## Rb2SiH6 [Fm-3m]
r²SCAN results
phonon frequency ω of the strongest Raman-active mode with 1500 < ω < 3000 cm⁻¹: 1807 cm-1
Raman scattering efficiency of the strongest peak in the 1500–3000 cm⁻¹ range: 234.0 10⁻⁹ per cm and steradian
total Raman dS/dΩ (non-LO modes, 1500–3000 cm⁻¹): 234.0 10⁻⁹ per cm and steradian
fraction of the full spectrum's integrated Raman intensity due to the strongest line from 1500 to 3000 cm⁻¹: 34 %